DFT results

* MgO (magnesium oxide) in Fm$\bar{3}$m, no. 225, complex formed by Ti at the Mg position and the Mg vacancy, q = +1, S = 1/2, approximate Cs symmetry: r2SCAN on HSE06 geometries (remark: HSE06, which gave the structure, may spread the hole too far) net spin on all the Mg atoms -0.02 electrons, net spin on all the O atoms 1.02 electrons, net spin on all the Ti atoms 0.00 electrons